Computed values

formula, system, method, remark, ¹⁷O NMR quadrupolar coupling parameter C_Q [MHz], η (EFG)
a-InGaZnO4 model prepared by cooling at 270 K/ps, "O atom (bonded to 1 Ga and 3 Zn; 3.18 Å from the defect) at an O vacancy (charge +2; the missing O was bonded to 1 In, 1 Ga and 2 Zn; nearest metals In at 2.4 Å, Zn at 2.4 Å, Ga at 2.6 Å, Zn at 3.0 Å and Zn at 3.2 Å)", r²SCAN, such values missed their lab check; a learned potential made the glass, 2.37, 0.62